First-principles data

## the aqueous cleavage of the Si-O bond of Si(OSiH3)(OH)F-OSiH3 (a cluster model of SiO2) by two HF, 3 further explicit waters, etchant at 1 mol/L, its parts already together, associative path
LC-ωPBE-D3(BJ)/SMD//B3LYP-D4 results
remark: this method missed its lab check
free energy of the pre-reaction complex with respect to the isolated reactants at 25 °C: 27.1 kJ mol⁻¹
ΔG‡(TS1) vs. separated reactants (Si–F formation, 25 °C): 53.8 kJ mol⁻¹
relative Gibbs energy of intermediate 1 (adduct, 25 °C, separated reactants = 0): 34.5 kJ mol⁻¹
Gibbs free energy change from the isolated reactants to the second transition state (involving 3 H transfers) at 25 °C: 38.8 kJ mol⁻¹
second-intermediate free energy referenced to the free reactants (adduct, 25 °C): 36.9 kJ mol⁻¹
Gibbs free energy of TS3 (Si-O bond cleavage) relative to the separated reactants at 25 °C: 52.1 kJ mol⁻¹

## GaAlSb2 (space group P-4m2), interstitial W, an ordered alloy
r2SCAN+rVV10 with HSE06 band edges results
remark: a lower state may be missing; a charge may not be stable
highest thermodynamically stable charge state: 2 e

## gaseous Mo((CH3)3CN)2(N(CH3)2)(OOH)
ωB97X-D3(BJ) results
μ: 2.82 D

## α-cristobalite SiO$_2$(101) surface with 4.9 single silanol groups per nm², band of the Si-O stretch of OH bonded to Si (mixed with the bend of OH bonded to Si; motion of the slab's own bonds; 6 modes per cell) at the reacting site before the step O-H* + SiMe3(NC4H8) → O-SiMe2(NC4H8)* + CH4, lateral cell size 1.6 nm²
GGA-PBEsol results
mean length of the bonds involved in the stretch: 1.641 angstrom

## C-type yttrium oxide, migration of the Ru interstitial, path: the lowest for long-range travel, charge +2
r²SCAN results
remark: a change of spin could lower the barrier; a doubtful electronic state; not checked against measurements
barrier height for migration: 3.05 eV
migration volume (positive if pressure raises the barrier): 2.7 Å^3

## bare Pt(111), C atom (in C5O5W; bonded to O and W, and to Pt of the surface; one of 3 alike) of the adsorbed product of the step W(CO)6 → W(CO)5* + CO*, coverage 0.94 per nm²
r2SCAN+rVV10 results
remark: the program warned about the relaxation's electronic state; the product may have lower forms
r(C-O): 1.17 angstrom
r(C-W): 2.14 angstrom
r(C_ads–Pt_surf): 2.14 angstrom
height above the topmost non-hydrogen atom of the adsorbate-free surface: 2.4 angstrom

## zinc-blende cadmium telluride (space group F$\bar{4}$3m, #216), Re$_\text{Cd}$, overall spin moment 4 μB when the defect charge is +1, 5 μB when it is 0, metastable arrangement when it is +1
r²SCAN results
remark: such barriers missed their lab check, and real ones can be far lower
classical electron-capture energy barrier from the crossing of the configuration-coordinate curves, initial charge +1: 0.11 eV
electron capture barrier from Marcus theory (initial charge state +1): 0.13 eV
nonradiative hole capture barrier in the Marcus approximation, charge state 0 before capture: 0.07 eV

## w-Zn$_{0.67}$Mg$_{0.33}$O with 8.33% Sc and 4.17% compensating vacancies on the cation sublattice, 0 GPa, Zn$_{26}$Mg$_{16}$Sc$_4$O$_{48}$ quasirandom supercell, single configuration
GGA-PBEsol results
remark: not checked against measurements
static dielectric constant perpendicular to c at fixed strain: 7.99
κ$_{33}$ (static, fixed strain): 12.34

## [Hf(OH)$_2$(H$_2$O)$_6$]²⁺ + C$_6$H$_6$O ⇌ [Hf(C$_6$H$_5$O)(OH)(H$_2$O)$_6$]²⁺ + H$_2$O in water, ligand, in any protonation state: phenolate
ωB97M-V/SMD//B3LYP-D4 with 12 explicit outer waters results
remark: not checked against measurements, and ωB97M-V/SMD's mean absolute error on binding constants is 2.5 log units
log K value for the reaction at 25 °C: 3.4
ΔG°_rxn(25 °C): -19.2 kJ mol⁻¹

## In$_2$O$_3$ in the amorphous phase, O atom (bonded to 4 In at 2.09 to 2.25 Å), melt-quench model no. 5, without defects
r²SCAN results
remark: such values missed their lab check; a learned potential made the glass
NQCC C_Q for ¹⁷O: 3.14 MHz
asymmetry parameter η of the electric field gradient tensor: 0.25

## c-boron nitride, Sc$_\text{B}$, atoms exchanged with reservoirs of the pure elements
rev-vdW-DF2 with HSE06 band edges results
remark: not converged with the cell's size; not checked against measurements
formation energy ΔE$_f$ with the Fermi level at the center of the bandgap: 5.84 eV
favored charge state for the Fermi level at the gap center: 0.00 e

## intermediate in the gas-phase ligand metathesis AlF$_3$ + SnCl$_4$ → AlClF$_2$ + SnCl$_3$F, singlet state, after bond formation but before bond cleavage
ωB97X-D3(BJ) results
Sn-F internuclear distance for the bond formed in going from reactants to products: 2.29 angstrom
Sn-F Mayer bond order (bond formed by the reaction): 0.26

## bare monoclinic HfO2(001), surface O atom (bonded to Hf, and to O of the adsorbate; 0.3 Å above the adsorbate-free surface's top heavy atom) beside intact adsorbed O3, coverage 0.95 per nm²
r2SCAN ΔSCF on r2SCAN+rVV10 geometries results
remark: its lab check passed, but had no case like this; the surface is metastable, as it has a lower form; at best metastable, as a reacted form is lower; a bond of the surface opens; less sure, as electrons probably drifted into a level that the hole pulls down
O 1s BE (vs. E$_{vac}$ of the adsorbate-free surface, one-point calibration to experiment): 537.31 eV
binding energy offset of the oxygen 1s photoemission peak from the substrate's own peak: 1.27 eV
final-state term of ΔE$_B$(O 1s) relative to the substrate peak: 0.16 eV

## amorphous oxide of In and Zn in the atomic ratio 5:1, In atom (bonded to 5 O at 2.09 to 2.21 Å), melt-quench model no. 6, without defects
HSE06 on r2SCAN geometries results
remark: such values missed their lab check, which had only other elements; a learned potential made the glass; the sign means little, as η is near 1
¹¹⁵In NMR quadrupolar coupling parameter C_Q: 164 MHz

## chlorinated rutile TiO2(110), with 2.6 terminal Cl and 2.6 bridging Cl per nm², surface Ti atom (bonded to 5 O, and to O of the adsorbate; 2.5 Å below the adsorbate-free surface's top heavy atom) beside intact adsorbed EtOH, surface coverage 0.87 nm⁻²
r2SCAN ΔSCF on r2SCAN+rVV10 geometries results
remark: its lab check passed, but had no case like this; the substrate's Ti line converged slowly; less sure for a transition metal in a compound
Ti 2p3/2 CLS in the initial-state approximation, relative to the substrate peak: 0.07 eV

## In-Ga-Zn oxide (amorphous, 3:1:1 metal atomic ratio), O atom (neighbours Zn at 2.05 Å (which has 4 O), Zn at 2.08 Å (4 O), In at 2.10 Å (5 O), In at 2.16 Å (4 O); 2.46 Å from the defect) at an O vacancy (charge +2; the missing O was bonded to 3 In and 1 Zn; nearest metals In at 2.5 Å, In at 2.6 Å, Zn at 2.7 Å, In at 2.9 Å and In at 3.4 Å), broadened by 1 eV, energy scale aligned to the experimental peak of ZnO
r2SCAN with half a core hole results
remark: such values missed their lab check; a learned potential made the glass
rising-edge energy at 0.25 Mb in the O K-edge absorption spectrum: 531.53 eV
O K-edge XAS intensity-weighted average energy (IWAE, 528–548 eV): 538.61 eV
O K-edge XANES peak energy (peak 1 of 3): 534.2 eV
O K-edge NEXAFS peak energy (2nd peak out of 3): 538.0 eV
E$_{peak}$ (O K-edge absorption, peak 3 of 3): 545.6 eV